Task: estimate the DFT (r2SCAN) result for AlFeIr₂ (space group P4/mmm).
Answer: volume 13.4 A^3/atom

Q: What does DFT (r2SCAN) give for Tb₂CeN₃ (space group P-3m1)?
A: The volume is 15.4 A^3/atom.

Q: What does DFT (r2SCAN) give for Sc2MgFe (space group P4/mmm)?
A: The volume is 20.1 A^3/atom.

Q: What does r2SCAN+U give for TlPb2PuCl8 (space group P2/m)?
A: The volume is 33.3 A^3/atom.